First-principles data

- zinc-blende InP (F-43m, #216), iridium atom occupying an indium lattice site (IrIn), total spin moment of 2 μB in the 0 charge state and 3 μB in the -1 charge state: DD-r2SCAN + one-dimensional multiphonon theory with HSE06 coupling (remark: the spin is unsure; such values missed their lab check badly, and real capture can be far faster) direct non-radiative multiphonon capture cross-section for electrons at room temperature, defect initially in charge state 0 7.7e-18 cm²
- aqueous half-reaction [Cu(SO4)(H2O)5] + e⁻ ⇌ [Cu(SO4)(H2O)2]⁻ + 3 H2O, ligand, in any protonation state: sulfate: r2SCAN-D4/SMD//B3LYP-D4 with 12 explicit outer waters (remark: the method's mean absolute error on like measurements is 0.30 V) E°_red (vs. SHE) -0.07 V
- BuSH adsorbed on dried amorphous SiO2, with strained, exposed Si and 1.4 free OH per nm², intact molecule, surface coverage 0.69 nm^-2: ωB97M-V//r2SCAN+rVV10 (remark: the same calculation in r2SCAN+rVV10 missed its lab check; one small patch, and a learned potential made the glass; the surface is metastable, as it has a lower form) ΔE$_{ads}$ (negative means binding) -1.14 eV
- bare TiSi$_{2}$ (001) substrate (C54 phase), surface Si atom (bonded to 2 Si and 3 Ti, and to F of the adsorbate; level with the adsorbate-free surface's top heavy atom; one of 2 alike) beside reacted octafluorocyclobutane (split into F (on Ti), C4F5 (on Ti) and 2 × F (on Si and Ti)), adsorbate coverage of 0.64 per nm²: PBEsol ΔSCF on r2SCAN+rVV10 geometries (remark: its lab check passed, but had no case like this; the thin slab distorts; the surface is metastable, as it has a lower form; other products may be lower) BE(Si 2p3/2) relative to the Fermi edge with single-line experimental calibration 100.13 eV, E$_{B}$(Si 2p3/2) − E$_{B}$(substrate Si 2p3/2) 0.97 eV
- aqueous conversion of [Fe(C4H3O6)(H2O)3] (octahedral, sextet, ligand bound by 1 alcohol O and 2 carboxyl O, protonated at alcohol O) to [Fe(C4H3O6)(H2O)4] (octahedral, sextet, ligand bound by 1 alcohol O and 1 carboxyl O, protonated at alcohol O), balanced by liquid water; ligand, in any protonation state: L-tartrate: r2SCAN-D4/SMD//B3LYP-D4 with no outer waters (remark: not checked against measurements) ΔG° at 25 °C 13.7 kJ/mol
- wurtzite ZnO with Al on 8.33% of the cation sites and compensating vacancies on 4.17% of the cation sites, stress-free, one quasi-random Zn42Al4O48 cell, single domain: DFT-LDA (remark: not checked against measurements) e33 piezoelectric coefficient 1.30 C m⁻², e31 piezoelectric coefficient -0.64 C m⁻², e15 piezoelectric coefficient -0.51 C m⁻², clamped-film piezoelectric coefficient e$_{31}$,f -1.30 C m⁻²
- Al–ligand bond cleavage on Al-terminated γ-TiAl(110) (Al(N(CH$_{3}$)$_{2}$)2Br* → Al(N(CH$_{3}$)$_{2}$)Br* + N(CH$_{3}$)$_{2}$*): harmonic transition-state theory on r2SCAN+rVV10//rev-vdW-DF2 (remark: the same calculation in rev-vdW-DF2 missed its lab check on barriers; the slab's lower magnetic state isn't used) log10 k$_{fwd}$ (s⁻¹) at 200 °C 4.2, log10 k$_{fwd}$ (s⁻¹) at 300 °C 5.8, log10 k$_{fwd}$ (s⁻¹) at 400 °C 6.9, log10 of the reverse rate constant in s⁻¹ at 300 °C, per site at unit coverages 6.1, base-10 logarithm of the reactive sticking coefficient at 300 °C 0.0
- amorphous In-Ga-Zn-O (In:Ga:Zn = 3:1:1), O atom (bonded to 2 In and 2 Zn at 1.98 to 2.46 Å), no defects, quench #1: r2SCAN with semicore states (remark: such values missed their lab check; a learned potential made the glass) C_Q (e²qQ/h) of ¹⁷O -3.10 MHz
- amorphous Ga-Zn oxide (Ga:Zn = 5:1), O atom (bonded to 2 Ga and 1 Zn; 1.90 Å from the defect) at interstitial H (charge +1; as a hydroxyl; nearest metals Ga at 2.3 Å, Ga at 2.4 Å, Ga at 2.5 Å, Ga at 2.5 Å and Ga at 3.1 Å): HSE06 on r2SCAN geometries (remark: such values missed their lab check; a learned potential made the glass) C_Q (e²qQ/h) of ¹⁷O -4.79 MHz
- gaseous ZrO2, name: zirconium dioxide: binary-encounter-Bethe (BEB) theory on Hartree-Fock orbitals with an ωB97M-V threshold (remark: not checked against measurements; Hartree-Fock's electronic state may differ from DFT's) total cross section for ionization by electron impact at 10 eV 0.0787 Å², total cross section for ionization by electron impact at 12 eV 0.435 Å², total cross section for ionization by electron impact at 15 eV 1.62 Å², total cross section for ionization by electron impact at 20 eV 3.39 Å², total cross section for ionization by electron impact at 30 eV 5.54 Å², total cross section for ionization by electron impact at 50 eV 7.40 Å²
- CeO$_{2}$ (Fm-3m, #225), cubic fluorite phase, [110] tensile loading, zero lateral and shear stresses: r2SCAN meta-GGA min. phonon freq. (10% tensile strain, small-supercell q-points, excl. Γ acoustic modes, imaginary if < 0) 2.16 THz, min. phonon freq. (12.5% tensile strain, small-supercell q-points, excl. Γ acoustic modes, imaginary if < 0) 1.25 THz
- gaseous AlS, name: aluminium monosulfide: ωB97X-D3(BJ) R_Al–S 2.022 Å
- the gas-phase dissociative electron attachment e⁻ + Mo(C6H6)(CO)2 → Mo(CO)2⁻ + C6H6: B2GP-PLYP-D3(BJ)//ωB97X-D3(BJ) (remark: not checked against measurements) thermodynamic energy threshold E$_{thr}$ at 0 K 1.94 eV
- H-covered Si(001)-2×1, strained by +1.5% in its plane, neutral As atom on Si's site, 2.44 nm² cell: HSE06-D3(BJ)//r2SCAN+rVV10 (remark: r2SCAN+rVV10 missed its lab check; its electronic state is in doubt) ΔE(9→top), negative when favorable 0.27 eV, segregation energy from layer 9 to layer 2, negative if favorable -0.04 eV, energy change on moving the atom from the ninth to the third layer, between dimer rows 0.17 eV, third-layer segregation energy under a dimer row, referenced to the ninth layer, negative if favourable -0.12 eV, layer-9-to-layer-4 segregation energy, inter-row position, negative values favour segregation 0.10 eV, segregation energy from the ninth to the fourth atomic layer (under a dimer row), negative if favourable -0.06 eV
- polar orthorhombic HfO$_{2}$ with Sn substituting for 18.8% of the cations, cell and ions relaxed to zero stress, single Hf$_{26}$Sn$_{6}$O$_{64}$ SQS cell: HSE06 on r2SCAN+rVV10 geometries (remark: not checked against measurements) computed electronic band gap (counting any defect levels) 5.14 eV
- c-In$_{2}$O$_{3}$, aluminum atom occupying an indium lattice site (AlIn), In site with 6 O ligands, mean bond length 2.19 Å, net spin moment 1 μB when the charge is +1 and 0 μB when it is 0, metastable geometry at charge 0: HISS (remark: such values missed their lab check) vertical transition energy for radiative electron capture, initial charge state +1 0.91 eV